DFT results

Within DFT (r2SCAN), tetragonal MnCo<sub>2</sub>Ni<sub>9</sub> [P4/mmm] is found to have a density of states N(E) averaged over approximately E<sub>F</sub> ± 0.4 eV of 0.888 states/eV per atom, a spin polarization ratio near the Fermi energy of -64.30 %, a Hill shear modulus of 73.21 GPa, an E<sub>Hill</sub> of 196.2 GPa, an elastic stiffness coefficient c<sub>11</sub> of 235.3 GPa and an elastic stiffness coefficient c<sub>12</sub> of 209.9 GPa. Within DFT (PBEsol), monoclinic In<sub>6</sub>PBi<sub>2</sub>Sb<sub>3</sub> [Cm] (uniaxial strain ∥ [001]: +3%, transverse dimensions constant) is found to have a density of states N(E) averaged over approximately E<sub>F</sub> ± 0.4 eV of 0.113 states/eV per atom, an elastic strain energy of 6.132 meV/atom and a uniaxial stress (+ tensile, − compressive) of 1.917 GPa. Within MS2, trigonal NbSi<sub>2</sub>C<sub>3</sub> [P3m1] is found to have a density of states N(E) averaged over approximately E<sub>F</sub> ± 0.4 eV of 0.216 states/eV per atom. Within hybrid DFT (HSE06), monoclinic PbHg<sub>3</sub>Te<sub>4</sub> [Pm] (remark: doubtful: a label or description may not fit the structure that was computed) is found to have a density of states N(E) averaged over approximately E<sub>F</sub> ± 0.4 eV of 0.170 states/eV per atom. orthorhombic CeCuHf<sub>2</sub>N<sub>4</sub> [Cmcm] was studied in DFT (PBEsol), where its density of states N(E) averaged over approximately E<sub>F</sub> ± 0.4 eV equals 0.920 states/eV per atom, its spin polarization ratio near the Fermi energy equals 38.08 % and its largest single-site spin moment (m<sub>max</sub>) equals 0.353 μB. orthorhombic AgFe<sub>2</sub>SbTe<sub>4</sub> [Aem2] (under biaxial strain of -2.4% in the (001) plane) was studied in DFT (PBEsol), where its density of states N(E) averaged over approximately E<sub>F</sub> ± 0.4 eV equals 0.779 states/eV per atom, its spin polarization ratio near the Fermi energy equals 2.08 %, its largest single-site spin moment (m<sub>max</sub>) equals 2.654 μB, its elastic strain energy equals 3.969 meV/atom and its mean in-plane stress σ<sub>∥</sub> (positive = tensile) equals -0.926 GPa. cubic ZnNi<sub>3</sub>O<sub>4</sub> [Pm-3n] was studied in OFR2, where its density of states N(E) averaged over approximately E<sub>F</sub> ± 0.4 eV equals 0.303 states/eV per atom. orthorhombic WRh [Pmma] was studied in optB88-vdW, where its density of states N(E) averaged over approximately E<sub>F</sub> ± 0.4 eV equals 0.615 states/eV per atom. Within OFR2, rhombohedral Mg<sub>3</sub>IrO<sub>6</sub> [R-3] (under biaxial strain of -1% in the (0001) plane) is found to have a density of states N(E) averaged over approximately E<sub>F</sub> ± 0.4 eV of 0.619 states/eV per atom. orthorhombic Ti<sub>5</sub>NbNi<sub>6</sub> [Immm] was studied in hybrid DFT (HSE06), where its density of states N(E) averaged over approximately E<sub>F</sub> ± 0.4 eV equals 0.627 states/eV per atom. Al5Zn [Pmma] was studied in SCAN, where its density of states N(E) averaged over approximately E<sub>F</sub> ± 0.4 eV equals 0.377 states/eV per atom. TaPb2 [Fddd] was studied in rMS-RPBEl, where its density of states N(E) averaged over approximately E<sub>F</sub> ± 0.4 eV equals 0.536 states/eV per atom.